Relaxed structures from a DFT study of Mg at the coincidence interface of Ir(111) with β-Si3N4(0001)

They can include metastable forms and reference structures, such as a clean host or a free molecule. Learned potentials proposed many of the starting structures, and made any amorphous part.

A slab (Ir125MgN96Si72), relaxed in r2SCAN with the first 67 atoms held:
294
Lattice="13.5935 0 0 -6.7967 11.7723 0 0 0 34.08" pbc="T T F"
N 4.512 0.007 15.265
N 11.263 1.143 15.309
N 2.021 1.412 15.267
N 6.974 1.462 15.267
Si 5.238 1.579 15.294
N 4.63 4.959 15.343
N 0.153 5.286 15.309
N 8.916 5.365 15.309
N -2.256 8.92 15.267
N 1.944 9.202 15.343
N 6.962 9.406 15.343
Si -1.286 10.365 15.294
Si -4.009 11.622 15.294
Si -1.24 2.526 15.41
Si 9.57 3.73 15.41
Si -1.59 5.539 15.41
Si 5.612 6.444 15.424
Si 2.74 7.608 15.424
Si 5.184 9.514 15.424
N 11.308 3.931 15.517
N 4.512 7.856 15.495
Si 10.638 0.276 16.682
Si 7.883 1.437 16.733
Si 1.588 2.211 16.733
N 4.718 2.366 16.71
N 2.419 3.825 16.675
Si 4.221 4.007 16.731
Si 1.216 5.178 16.682
Si 8.479 6.34 16.682
N 6.784 6.451 16.665
N 2.16 6.59 16.665
N -4.545 8.058 16.675
Si -2.731 8.146 16.733
Si 7.99 9.528 16.731
Si 1.325 10.032 16.731
N -0.345 10.422 16.71
N 4.593 10.525 16.665
N -4.431 10.778 16.71
N 2.068 11.683 16.675
N -0.155 2.509 16.801
N 9.012 2.798 16.801
N -2.118 6.487 16.801
Ir 4.514 1.592 18.641
Ir 10.074 1.666 18.585
Ir 0.295 3.995 18.585
Ir 9.963 6.134 18.585
Ir -3.658 10.989 18.641
Ir -0.913 10.986 18.641
Ir -0.835 1.588 18.661
Ir 8.554 3.848 18.661
Ir 7.115 6.255 18.73
Ir -0.98 6.359 18.661
Ir 1.825 6.401 18.73
Ir 4.596 10.91 18.73
Ir 11.308 3.931 18.84
Ir 3.032 3.961 18.783
Ir 5.827 3.951 18.783
Ir 8.624 8.521 18.783
Ir 0.473 8.669 18.783
Ir 7.236 10.947 18.783
Ir 1.879 11.084 18.783
Ir 1.815 1.53 18.889
Ir 7.179 1.582 18.889
Ir 4.49 6.31 18.857
Ir 3.184 8.647 18.857
Ir 5.862 8.61 18.857
Ir -2.255 8.682 18.889
N 4.512 0.007 6.501
N 11.309 3.932 6.519
N 4.512 7.856 6.519
N 11.292 1.085 6.721
N 2.058 1.45 6.713
N 6.989 1.412 6.713
N 4.492 5.014 6.718
N 0.189 5.34 6.721
N 8.852 5.369 6.721
N -2.307 8.933 6.713
N 2.061 9.293 6.718
N 6.983 9.259 6.718
Si 2.811 0.054 6.941
Si 5.403 1.457 6.941
Si -1.474 10.283 6.941
Si 12.12 2.436 6.957
Si 9.608 3.977 6.957
Si -1.395 5.381 6.957
Si 5.325 6.362 6.956
Si 2.812 7.899 6.956
Si 5.399 9.306 6.957
N 9.045 0.006 8.084
Si 10.8 0.193 8.062
Si 8.006 1.433 8.055
Si 1.53 2.321 8.055
N 4.71 2.466 8.139
N 2.247 3.933 8.084
Si 4.002 4.121 8.058
Si 1.207 5.36 8.062
Si 8.326 6.241 8.062
N 9.041 7.854 8.084
Si -2.798 8.041 8.055
Si 8.002 9.281 8.058
Si 1.533 10.165 8.058
N -0.255 10.379 8.139
N -4.513 10.722 8.139
N -0.256 2.537 8.156
N 9.087 2.872 8.156
N -2.091 6.386 8.156
N 6.541 6.459 8.157
N 2.288 6.797 8.157
N 4.707 10.311 8.157
N 4.512 0.007 9.528
N 11.335 1.014 9.581
N 1.973 1.448 9.571
N 7.029 1.486 9.571
Si 5.262 1.638 9.603
Si -1.248 2.469 9.624
Si 9.524 3.765 9.624
N 11.309 3.932 9.559
N 4.535 4.943 9.578
N 0.229 5.413 9.581
N 8.769 5.367 9.581
Si -1.536 5.561 9.624
Si 5.549 6.394 9.624
Si 2.728 7.689 9.624
N 4.512 7.856 9.558
N -2.263 8.861 9.571
N 1.978 9.292 9.579
N 7.023 9.332 9.578
Si 5.26 9.484 9.624
Si -1.247 10.314 9.603
Si -4.072 11.614 9.603
N 9.046 0.005 11.026
Si 10.808 0.187 11.015
Si 8.009 1.441 11.005
Si 1.522 2.319 11.005
N -0.251 2.49 11.048
N 4.749 2.501 11.02
N 9.043 2.89 11.048
N 2.247 3.935 11.026
Si 4.01 4.12 11.015
Si 1.208 5.37 11.015
Si 8.316 6.237 11.015
N -2.053 6.414 11.048
N 6.546 6.411 11.046
N 2.244 6.816 11.046
N 9.04 7.854 11.026
Si -2.792 8.035 11.005
Si 7.998 9.288 11.015
Si 1.528 10.158 11.015
N -0.244 10.328 11.02
N 4.746 10.34 11.046
N -4.562 10.738 11.02
N 4.512 0.007 12.428
N 2 1.444 12.444
N 7.012 1.465 12.444
N -2.272 8.886 12.444
N 11.325 1.044 12.458
Si 5.239 1.629 12.451
Si -1.246 2.493 12.494
Si 9.543 3.751 12.494
N 11.309 3.932 12.507
N 4.529 4.974 12.465
N 0.208 5.39 12.458
N 8.799 5.361 12.458
Si -1.558 5.551 12.494
Si 5.557 6.423 12.495
Si 2.749 7.667 12.495
N 4.512 7.856 12.5
N 2.008 9.281 12.465
N 6.999 9.311 12.465
Si 5.23 9.477 12.495
Si -1.243 10.34 12.451
Si -4.052 11.598 12.451
Si 10.815 0.194 13.895
Si 8.011 1.446 13.879
Si 1.517 2.318 13.879
N -0.255 2.484 13.935
N 4.743 2.499 13.878
N 9.041 2.897 13.935
N 2.251 3.941 13.936
Si 4.031 4.121 13.905
Si 1.199 5.372 13.895
Si 8.319 6.228 13.895
N -2.046 6.413 13.935
N 6.559 6.425 13.922
N 2.25 6.797 13.922
N 9.033 7.855 13.936
Si -2.789 8.03 13.879
Si 7.987 9.307 13.905
Si 1.518 10.139 13.905
N -0.243 10.334 13.878
N 4.727 10.344 13.922
N -4.558 10.734 13.878
N 2.252 11.771 13.936
Ir 11.317 0.819 20.842
Ir 0.402 5.488 20.844
Ir 8.613 5.475 20.843
Ir 0.421 0.786 20.998
Ir 3.196 0.763 20.951
Ir 5.827 0.761 20.951
Ir 8.602 0.816 21.022
Ir -0.931 3.137 21.003
Ir 1.761 3.138 21.02
Ir 4.483 3.136 20.955
Ir 9.949 3.147 21.003
Ir 7.237 3.154 20.995
Ir -2.279 5.496 21.004
Ir 3.112 5.493 20.97
Ir 5.867 5.469 20.984
Ir -3.623 7.824 21.02
Ir -0.919 7.839 20.997
Ir 7.252 7.819 20.971
Ir 1.772 7.872 20.983
Ir 4.511 7.852 21.02
Ir -4.985 10.186 20.953
Ir 0.443 10.231 20.956
Ir 3.171 10.243 20.971
Ir 5.899 10.219 20.987
Ir -2.287 10.257 20.954
Ir 1.793 0 23.19
Ir 4.513 0.003 23.217
Ir 7.23 0.009 23.178
Ir 9.954 0 23.185
Ir 0.424 2.352 23.199
Ir 3.154 2.356 23.176
Ir 5.869 2.364 23.197
Ir 8.587 2.374 23.2
Ir 11.302 2.354 23.182
Ir -0.918 4.709 23.184
Ir 1.794 4.721 23.189
Ir 4.499 4.707 23.187
Ir 7.22 4.723 23.197
Ir 9.947 4.719 23.185
Ir 5.869 7.048 23.19
Ir -2.273 7.059 23.204
Ir 0.449 7.07 23.197
Ir 3.143 7.075 23.193
Ir 8.583 7.062 23.19
Ir -3.639 9.419 23.178
Ir -0.921 9.421 23.197
Ir 1.796 9.436 23.186
Ir 4.525 9.425 23.19
Ir 7.243 9.41 23.18
Ir 5.868 11.762 23.204
Ir 1.793 1.57 25.395
Ir 4.505 1.57 25.393
Ir 7.229 1.576 25.415
Ir 9.95 1.581 25.377
Ir 12.667 1.565 25.415
Ir 0.424 3.923 25.394
Ir 3.141 3.926 25.398
Ir 5.871 3.93 25.399
Ir 8.591 3.931 25.406
Ir 11.312 3.922 25.408
Ir -0.921 6.279 25.402
Ir 1.789 6.281 25.402
Ir 4.511 6.285 25.405
Ir 7.236 6.281 25.406
Ir 9.953 6.276 25.392
Ir -2.28 8.638 25.411
Ir 0.436 8.637 25.399
Ir 3.157 8.644 25.404
Ir 5.874 8.634 25.386
Ir 8.593 8.635 25.398
Ir -3.645 10.988 25.392
Ir -0.924 10.998 25.388
Ir 1.804 11.001 25.398
Ir 4.52 11.001 25.413
Ir 7.224 10.995 25.412
Ir 0.477 0.81 27.61
Ir 3.163 0.787 27.574
Ir 5.869 0.785 27.576
Ir 8.583 0.796 27.573
Ir 11.261 0.807 27.601
Ir 1.792 3.144 27.57
Ir 4.517 3.148 27.56
Ir 7.225 3.145 27.579
Ir 9.95 3.149 27.575
Ir -0.927 3.153 27.586
Ir -2.286 5.496 27.576
Ir 0.439 5.498 27.574
Ir 3.151 5.497 27.568
Ir 5.871 5.49 27.575
Ir 8.59 5.5 27.575
Ir -3.636 7.846 27.572
Ir 1.787 7.849 27.574
Ir 4.51 7.847 27.575
Ir 7.233 7.844 27.567
Ir -0.926 7.853 27.577
Ir -4.995 10.2 27.568
Ir -2.281 10.208 27.577
Ir 0.433 10.204 27.559
Ir 3.146 10.202 27.578
Ir 5.874 10.162 27.601
Mg 12.666 0.014 29.658

A slab (Ir124MgN96Si72), relaxed in r2SCAN with the first 67 atoms held:
293
Lattice="13.5935 0 0 -6.7967 11.7723 0 0 0 34.08" pbc="T T F"
N 4.512 0.007 15.265
N 11.263 1.143 15.309
N 2.021 1.412 15.267
N 6.974 1.462 15.267
Si 5.238 1.579 15.294
N 4.63 4.959 15.343
N 0.153 5.286 15.309
N 8.916 5.365 15.309
N -2.256 8.92 15.267
N 1.944 9.202 15.343
N 6.962 9.406 15.343
Si -1.286 10.365 15.294
Si -4.009 11.622 15.294
Si -1.24 2.526 15.41
Si 9.57 3.73 15.41
Si -1.59 5.539 15.41
Si 5.612 6.444 15.424
Si 2.74 7.608 15.424
Si 5.184 9.514 15.424
N 11.308 3.931 15.517
N 4.512 7.856 15.495
Si 10.638 0.276 16.682
Si 7.883 1.437 16.733
Si 1.588 2.211 16.733
N 4.718 2.366 16.71
N 2.419 3.825 16.675
Si 4.221 4.007 16.731
Si 1.216 5.178 16.682
Si 8.479 6.34 16.682
N 6.784 6.451 16.665
N 2.16 6.59 16.665
N -4.545 8.058 16.675
Si -2.731 8.146 16.733
Si 7.99 9.528 16.731
Si 1.325 10.032 16.731
N -0.345 10.422 16.71
N 4.593 10.525 16.665
N -4.431 10.778 16.71
N 2.068 11.683 16.675
N -0.155 2.509 16.801
N 9.012 2.798 16.801
N -2.118 6.487 16.801
Ir 4.514 1.592 18.641
Ir 10.074 1.666 18.585
Ir 0.295 3.995 18.585
Ir 9.963 6.134 18.585
Ir -3.658 10.989 18.641
Ir -0.913 10.986 18.641
Ir -0.835 1.588 18.661
Ir 8.554 3.848 18.661
Ir 7.115 6.255 18.73
Ir -0.98 6.359 18.661
Ir 1.825 6.401 18.73
Ir 4.596 10.91 18.73
Ir 11.308 3.931 18.84
Ir 3.032 3.961 18.783
Ir 5.827 3.951 18.783
Ir 8.624 8.521 18.783
Ir 0.473 8.669 18.783
Ir 7.236 10.947 18.783
Ir 1.879 11.084 18.783
Ir 1.815 1.53 18.889
Ir 7.179 1.582 18.889
Ir 4.49 6.31 18.857
Ir 3.184 8.647 18.857
Ir 5.862 8.61 18.857
Ir -2.255 8.682 18.889
N 4.512 0.007 6.502
N 11.309 3.931 6.519
N 4.512 7.855 6.52
N 11.291 1.085 6.722
N 2.057 1.449 6.714
N 6.988 1.411 6.714
N 4.493 5.013 6.719
N 0.189 5.34 6.722
N 8.852 5.369 6.722
N -2.306 8.932 6.714
N 2.06 9.293 6.719
N 6.982 9.259 6.719
Si 2.811 0.053 6.942
Si 5.402 1.457 6.942
Si -1.474 10.283 6.942
Si 12.12 2.436 6.958
Si 9.608 3.976 6.958
Si -1.396 5.381 6.958
Si 5.324 6.362 6.957
Si 2.812 7.898 6.957
Si 5.399 9.306 6.957
N 9.045 0.006 8.085
Si 10.8 0.193 8.063
Si 8.006 1.432 8.056
Si 1.53 2.32 8.056
N 4.709 2.465 8.14
N 2.246 3.933 8.085
Si 4.002 4.12 8.059
Si 1.207 5.359 8.063
Si 8.325 6.241 8.063
N 9.041 7.854 8.085
Si -2.798 8.04 8.056
Si 8.001 9.281 8.059
Si 1.533 10.164 8.059
N -0.255 10.379 8.14
N -4.512 10.721 8.14
N -0.257 2.537 8.157
N 9.087 2.872 8.157
N -2.092 6.385 8.157
N 6.54 6.458 8.158
N 2.288 6.796 8.158
N 4.707 10.31 8.158
N 4.512 0.007 9.529
N 11.335 1.014 9.582
N 1.973 1.447 9.572
N 7.028 1.485 9.572
Si 5.262 1.638 9.603
Si -1.248 2.468 9.625
Si 9.523 3.765 9.625
N 11.309 3.931 9.56
N 4.534 4.942 9.579
N 0.229 5.412 9.582
N 8.769 5.367 9.582
Si -1.536 5.56 9.625
Si 5.549 6.393 9.625
Si 2.728 7.688 9.625
N 4.512 7.855 9.559
N -2.263 8.861 9.572
N 1.978 9.292 9.579
N 7.023 9.331 9.579
Si 5.259 9.484 9.625
Si -1.248 10.314 9.603
Si -4.072 11.613 9.603
N 9.046 0.005 11.026
Si 10.808 0.187 11.016
Si 8.008 1.441 11.006
Si 1.522 2.318 11.006
N -0.251 2.489 11.048
N 4.748 2.5 11.021
N 9.043 2.89 11.049
N 2.247 3.935 11.026
Si 4.01 4.12 11.016
Si 1.208 5.37 11.016
Si 8.316 6.237 11.016
N -2.054 6.413 11.049
N 6.546 6.41 11.047
N 2.243 6.816 11.047
N 9.039 7.854 11.026
Si -2.792 8.034 11.006
Si 7.998 9.288 11.016
Si 1.528 10.158 11.016
N -0.244 10.328 11.02
N 4.746 10.339 11.047
N -4.563 10.738 11.021
N 4.512 0.007 12.428
N 2 1.443 12.445
N 7.012 1.464 12.445
N -2.273 8.886 12.445
N 11.325 1.043 12.459
Si 5.238 1.629 12.451
Si -1.246 2.492 12.494
Si 9.543 3.751 12.494
N 11.309 3.931 12.508
N 4.529 4.974 12.465
N 0.208 5.389 12.459
N 8.8 5.361 12.459
Si -1.558 5.55 12.494
Si 5.557 6.423 12.495
Si 2.749 7.667 12.495
N 4.512 7.855 12.501
N 2.008 9.281 12.465
N 6.999 9.311 12.465
Si 5.23 9.476 12.496
Si -1.244 10.339 12.451
Si -4.052 11.598 12.451
Si 10.815 0.194 13.895
Si 8.011 1.446 13.879
Si 1.517 2.318 13.879
N -0.255 2.485 13.935
N 4.743 2.499 13.879
N 9.041 2.897 13.936
N 2.251 3.94 13.936
Si 4.031 4.121 13.905
Si 1.199 5.372 13.895
Si 8.319 6.228 13.895
N -2.047 6.412 13.935
N 6.559 6.425 13.922
N 2.25 6.797 13.922
N 9.033 7.855 13.936
Si -2.789 8.03 13.879
Si 7.987 9.306 13.905
Si 1.518 10.139 13.905
N -0.242 10.333 13.878
N 4.727 10.344 13.922
N -4.558 10.734 13.879
N 2.252 11.771 13.935
Ir 11.313 0.822 20.844
Ir 0.4 5.49 20.843
Ir 8.607 5.478 20.844
Ir -4.997 10.192 20.946
Ir 0.45 10.239 20.949
Ir 0.416 0.789 20.994
Ir 3.195 0.766 20.954
Ir 5.825 0.763 20.954
Ir 8.601 0.82 21.02
Ir -0.933 3.138 21.003
Ir 1.757 3.14 21.019
Ir 4.482 3.139 20.956
Ir 9.942 3.149 21.003
Ir 7.235 3.155 20.995
Ir -2.284 5.493 20.996
Ir 3.109 5.495 20.97
Ir 5.86 5.467 20.984
Ir -3.625 7.828 21.022
Ir -0.925 7.842 21.001
Ir 7.25 7.818 20.972
Ir 1.766 7.873 20.984
Ir 4.509 7.854 21.018
Ir 3.169 10.247 20.969
Ir 5.893 10.22 20.985
Ir -2.29 10.257 20.957
Ir 1.786 0.003 23.2
Ir 7.223 0.012 23.183
Ir 9.947 0.002 23.188
Ir 0.416 2.352 23.201
Ir 3.144 2.355 23.178
Ir 5.862 2.365 23.196
Ir 8.585 2.373 23.203
Ir 11.297 2.359 23.185
Ir -0.922 4.715 23.188
Ir 1.786 4.728 23.186
Ir 4.493 4.71 23.187
Ir 7.216 4.73 23.194
Ir 9.939 4.723 23.19
Ir -2.278 7.05 23.2
Ir 0.431 7.082 23.21
Ir 3.134 7.078 23.191
Ir 5.865 7.057 23.192
Ir 8.587 7.074 23.203
Ir -3.659 9.429 23.165
Ir -0.916 9.429 23.188
Ir 1.79 9.438 23.19
Ir 4.518 9.43 23.191
Ir 7.234 9.417 23.19
Ir -2.289 11.762 23.23
Ir 5.863 11.765 23.193
Ir 1.771 1.595 25.408
Ir 4.498 1.574 25.391
Ir 7.232 1.603 25.41
Ir 9.951 1.581 25.39
Ir 12.651 1.573 25.399
Ir 0.431 3.914 25.387
Ir 3.138 3.932 25.395
Ir 5.859 3.935 25.403
Ir 8.57 3.918 25.401
Ir 11.301 3.93 25.398
Ir -0.921 6.276 25.418
Ir 1.782 6.287 25.407
Ir 4.503 6.283 25.403
Ir 7.226 6.284 25.406
Ir 9.939 6.275 25.407
Mg -2.289 8.644 25.412
Ir 0.44 8.643 25.414
Ir 3.171 8.644 25.4
Ir 5.841 8.64 25.401
Ir 8.578 8.636 25.407
Ir -3.655 10.994 25.403
Ir -0.923 11.007 25.402
Ir 1.794 11.006 25.389
Ir 4.506 11.007 25.403
Ir 7.217 10.996 25.394
Ir 0.425 0.789 27.579
Ir 3.137 0.796 27.568
Ir 5.871 0.796 27.57
Ir 8.585 0.797 27.574
Ir 11.297 0.793 27.577
Ir -0.938 3.149 27.575
Ir 1.786 3.146 27.58
Ir 4.505 3.144 27.564
Ir 9.946 3.149 27.576
Ir 7.213 3.151 27.588
Ir -2.293 5.513 27.567
Ir 0.432 5.489 27.573
Ir 3.136 5.504 27.573
Ir 5.868 5.499 27.579
Ir 8.582 5.495 27.572
Ir 4.505 7.849 27.588
Ir -3.641 7.858 27.577
Ir -0.943 7.865 27.579
Ir 1.796 7.86 27.572
Ir 7.21 7.858 27.565
Ir -4.999 10.204 27.555
Ir -2.292 10.201 27.579
Ir 0.414 10.203 27.555
Ir 3.145 10.214 27.568
Ir 5.868 10.216 27.575

A slab (Ir125MgN96Si72), relaxed in r2SCAN with the first 67 atoms held:
294
Lattice="13.5935 0 0 -6.7967 11.7723 0 0 0 34.08" pbc="T T F"
N 4.512 0.007 15.265
N 11.263 1.143 15.309
N 2.021 1.412 15.267
N 6.974 1.462 15.267
Si 5.238 1.579 15.294
N 4.63 4.959 15.343
N 0.153 5.286 15.309
N 8.916 5.365 15.309
N -2.256 8.92 15.267
N 1.944 9.202 15.343
N 6.962 9.406 15.343
Si -1.286 10.365 15.294
Si -4.009 11.622 15.294
Si -1.24 2.526 15.41
Si 9.57 3.73 15.41
Si -1.59 5.539 15.41
Si 5.612 6.444 15.424
Si 2.74 7.608 15.424
Si 5.184 9.514 15.424
N 11.308 3.931 15.517
N 4.512 7.856 15.495
Si 10.638 0.276 16.682
Si 7.883 1.437 16.733
Si 1.588 2.211 16.733
N 4.718 2.366 16.71
N 2.419 3.825 16.675
Si 4.221 4.007 16.731
Si 1.216 5.178 16.682
Si 8.479 6.34 16.682
N 6.784 6.451 16.665
N 2.16 6.59 16.665
N -4.545 8.058 16.675
Si -2.731 8.146 16.733
Si 7.99 9.528 16.731
Si 1.325 10.032 16.731
N -0.345 10.422 16.71
N 4.593 10.525 16.665
N -4.431 10.778 16.71
N 2.068 11.683 16.675
N -0.155 2.509 16.801
N 9.012 2.798 16.801
N -2.118 6.487 16.801
Ir 4.514 1.592 18.641
Ir 10.074 1.666 18.585
Ir 0.295 3.995 18.585
Ir 9.963 6.134 18.585
Ir -3.658 10.989 18.641
Ir -0.913 10.986 18.641
Ir -0.835 1.588 18.661
Ir 8.554 3.848 18.661
Ir 7.115 6.255 18.73
Ir -0.98 6.359 18.661
Ir 1.825 6.401 18.73
Ir 4.596 10.91 18.73
Ir 11.308 3.931 18.84
Ir 3.032 3.961 18.783
Ir 5.827 3.951 18.783
Ir 8.624 8.521 18.783
Ir 0.473 8.669 18.783
Ir 7.236 10.947 18.783
Ir 1.879 11.084 18.783
Ir 1.815 1.53 18.889
Ir 7.179 1.582 18.889
Ir 4.49 6.31 18.857
Ir 3.184 8.647 18.857
Ir 5.862 8.61 18.857
Ir -2.255 8.682 18.889
N 4.538 0.038 6.511
N 11.277 3.942 6.541
N 4.548 7.832 6.548
Mg 13.554 0.031 6.696
N 7.024 1.442 6.695
Si -1.246 2.485 6.7
N 4.552 4.973 6.712
N 0.165 5.334 6.728
N 8.801 5.36 6.718
N -2.33 8.98 6.715
N 2.086 9.269 6.725
Si 5.263 9.501 6.703
N 11.646 0.953 6.782
N 1.795 1.207 6.767
N 6.956 9.694 6.771
Si 5.447 1.484 6.942
Si -1.441 10.293 6.944
Si 2.882 0.011 7.022
Si 9.611 3.999 6.973
Si -1.423 5.373 6.956
Si 5.323 6.356 6.976
Si 2.858 7.88 6.962
N 9.072 0.027 8.042
N 2.262 3.903 8.034
Si 1.203 5.348 8.049
N 9.013 7.869 8.039
Si -2.813 8.054 8.047
Si 1.575 10.166 8.049
Si 10.835 0.194 8.079
Si 8.031 1.446 8.051
Si 1.507 2.318 8.089
N 4.683 2.436 8.13
Si 4.018 4.12 8.052
Si 8.313 6.238 8.061
N -2.102 6.406 8.149
Si 7.98 9.298 8.077
N -0.228 10.387 8.136
N -0.232 2.555 8.181
N 9.117 2.865 8.156
N 6.543 6.498 8.165
N 2.299 6.774 8.152
N 4.684 10.314 8.183
N -4.457 10.688 8.201
N 4.528 0 9.535
N 11.332 1.038 9.584
N 1.994 1.436 9.578
N 7.036 1.491 9.559
Si 5.271 1.631 9.607
Si -1.244 2.49 9.597
Si 9.542 3.768 9.626
N -2.278 3.953 9.563
N 4.544 4.937 9.572
N 0.235 5.413 9.573
N 8.771 5.369 9.577
Si -1.533 5.573 9.618
Si 5.545 6.408 9.629
Si 2.725 7.68 9.622
N 4.499 7.847 9.571
N -2.264 8.863 9.564
N 1.983 9.293 9.575
N 7.013 9.324 9.579
Si 5.237 9.479 9.597
Si -1.231 10.303 9.602
Si -4.045 11.603 9.652
N 9.05 0.007 11.012
Si 10.817 0.189 11.011
Si 8.016 1.444 11.002
Si 1.517 2.32 11.011
N -0.251 2.49 11.043
N 4.752 2.498 11.015
N 9.047 2.894 11.045
N 2.249 3.934 11.011
Si 4.013 4.12 11.012
Si 1.207 5.371 11.012
Si 8.316 6.234 11.013
N -2.045 6.422 11.046
N 6.547 6.412 11.047
N 2.239 6.815 11.047
N 9.041 7.852 11.012
Si -2.789 8.035 11.004
Si 7.99 9.279 11.019
Si 1.537 10.158 11.014
N -0.239 10.323 11.02
N 4.749 10.339 11.042
N -4.564 10.73 11.043
N 4.512 0.007 12.426
N 2 1.444 12.447
N 7.014 1.465 12.439
N -2.274 8.888 12.442
N 11.326 1.044 12.458
Si 5.241 1.629 12.452
Si -1.244 2.492 12.488
Si 9.546 3.752 12.494
N 11.31 3.932 12.506
N 4.53 4.973 12.461
N 0.209 5.387 12.456
N 8.801 5.362 12.456
Si -1.556 5.55 12.492
Si 5.557 6.425 12.496
Si 2.75 7.666 12.495
N 4.511 7.855 12.502
N 2.01 9.282 12.464
N 6.997 9.306 12.466
Si 5.227 9.479 12.49
Si -1.242 10.338 12.451
Si -4.053 11.598 12.467
Si 10.817 0.194 13.894
Si 8.012 1.446 13.879
Si 1.514 2.32 13.882
N -0.256 2.485 13.934
N 4.745 2.499 13.876
N 9.04 2.898 13.933
N 2.251 3.941 13.931
Si 4.031 4.122 13.905
Si 1.198 5.373 13.895
Si 8.319 6.227 13.895
N -2.045 6.413 13.933
N 6.56 6.424 13.921
N 2.249 6.798 13.921
N 9.033 7.854 13.931
Si -2.788 8.03 13.879
Si 7.985 9.303 13.907
Si 1.52 10.139 13.905
N -0.242 10.334 13.877
N 4.728 10.344 13.921
N -4.56 10.732 13.884
N 2.252 11.771 13.932
Ir 11.316 0.82 20.843
Ir 0.402 5.488 20.844
Ir 8.612 5.476 20.844
Ir 0.422 0.787 20.996
Ir 3.197 0.765 20.951
Ir 5.828 0.763 20.952
Ir 8.601 0.818 21.022
Ir -0.932 3.138 21.004
Ir 1.761 3.139 21.019
Ir 4.485 3.137 20.956
Ir 9.947 3.148 21.004
Ir 7.237 3.155 20.995
Ir -2.28 5.497 21.004
Ir 3.112 5.494 20.971
Ir 5.865 5.468 20.985
Ir -3.624 7.825 21.019
Ir -0.92 7.84 20.997
Ir 7.251 7.818 20.971
Ir 1.771 7.871 20.983
Ir 4.511 7.852 21.02
Ir -4.986 10.186 20.954
Ir 0.443 10.232 20.955
Ir 3.17 10.243 20.972
Ir 5.898 10.217 20.985
Ir -2.287 10.257 20.953
Ir 1.789 0.001 23.196
Ir 4.511 0.004 23.216
Ir 7.229 0.01 23.179
Ir 9.954 0 23.189
Ir 0.421 2.352 23.202
Ir 3.147 2.355 23.179
Ir 5.868 2.364 23.197
Ir 8.589 2.373 23.204
Ir 11.302 2.353 23.187
Ir -0.919 4.711 23.184
Ir 1.792 4.723 23.189
Ir 4.498 4.708 23.186
Ir 7.22 4.725 23.196
Ir 9.947 4.721 23.185
Ir -2.274 7.061 23.204
Ir 0.448 7.07 23.196
Ir 3.141 7.076 23.193
Ir 5.868 7.055 23.193
Ir 8.581 7.063 23.19
Ir -3.64 9.419 23.178
Ir -0.922 9.422 23.196
Ir 1.794 9.437 23.186
Ir 4.524 9.427 23.194
Ir 7.241 9.415 23.186
Ir 5.866 11.763 23.195
Ir 1.79 1.571 25.412
Ir 4.504 1.573 25.39
Ir 7.226 1.58 25.413
Ir 9.951 1.582 25.392
Ir 12.664 1.573 25.403
Ir 0.426 3.93 25.391
Ir 3.141 3.928 25.394
Ir 5.869 3.932 25.4
Ir 8.588 3.934 25.403
Ir 11.307 3.929 25.403
Ir -0.923 6.282 25.403
Ir 1.787 6.283 25.404
Ir 4.509 6.284 25.403
Ir 7.233 6.28 25.404
Ir 9.951 6.279 25.393
Ir -2.281 8.639 25.413
Ir 0.434 8.638 25.401
Ir 3.152 8.641 25.401
Ir 5.872 8.637 25.402
Ir 8.596 8.63 25.395
Ir -3.64 10.989 25.39
Ir -0.926 11 25.39
Ir 1.796 11.003 25.395
Ir 4.512 10.999 25.404
Ir 7.228 10.992 25.4
Ir 0.434 0.786 27.582
Ir 3.154 0.788 27.575
Ir 5.868 0.788 27.576
Ir 8.588 0.796 27.574
Ir 11.303 0.788 27.575
Ir -0.931 3.148 27.576
Ir 1.785 3.14 27.573
Ir 4.511 3.147 27.56
Ir 7.226 3.145 27.579
Ir 9.951 3.148 27.577
Ir -2.286 5.493 27.577
Ir 0.437 5.496 27.576
Ir 3.147 5.5 27.569
Ir 5.869 5.495 27.576
Ir 8.589 5.503 27.576
Ir 7.23 7.849 27.569
Ir -3.64 7.851 27.573
Ir -0.928 7.856 27.579
Ir 1.788 7.854 27.575
Ir 4.511 7.854 27.576
Ir -5.008 10.208 27.56
Ir -2.286 10.211 27.577
Ir 0.435 10.206 27.56
Ir 3.153 10.21 27.569
Ir 5.874 10.211 27.575
